Calculated properties

[rev-vdW-DF2] CH3C(CH2)CH3 adsorbed on Al-terminated θ-CuAl2(001) precovered with 2.7 (Cp) per nm², in-plane cell area 1.83 nm²: d_max(C-C) within the adsorbate = 1.50 angstrom
[rev-vdW-DF2] CH(SiI)CHCHCHCH ring adsorbed on the silicon-terminated (210) face of HfSi (axes ordered b < c < a) (remark: some starts fell apart, so it may be short-lived): d_max(C-C) within the adsorbate = 1.49 angstrom
[rev-vdW-DF2] Mo(acac)3* on Mo(110) with 14.3 Zn* per nm², 1.75 nm² cell, acac: acetylacetonate: d_max(C-C) within the adsorbate = 1.50 angstrom, d_max(Mo-O) within the adsorbate = 2.05 angstrom, d_max(C-O) within the adsorbate = 1.30 angstrom
[rev-vdW-DF2] Al(hfac)(CH3) adsorbed on Rh(100), hfac: hexafluoroacetylacetonate: d_max(C-C) within the adsorbate = 1.53 angstrom, d_max(C-F) within the adsorbate = 1.36 angstrom